First-principles data

calcium oxide (CaO) (space group Fm-3m), tensile axis ∥ [110], all other σ_ij = 0 | r2SCAN (remark: past the first instability in r2SCAN) | minimum Ca–O distance at maximum stress among atoms that are neighbors in the unstrained crystal 2.24 Å | max. Ca-O interatomic distance at max. stress (zero-strain neighbor list) 2.78 Å